Simulation summary

crystal, case, functional, computed band-gap energy [eV]
PtTe, "atomically thin sheet, parallel-stacked bilayer, Te on top of Pt", rev-vdW-DF2, 0.00
Ge2P2Te, atomically thin sheet, r²SCAN+D3(BJ), 0.00